DFT results

At the HSE06 level, Gd8Ga7AlO24 (P-1) shows a calculated energy band gap of 5.9 eV.
According to r2SCAN+rVV10, c-Na$_3$PSe$_4$ has a calculated energy band gap of 1.4 eV.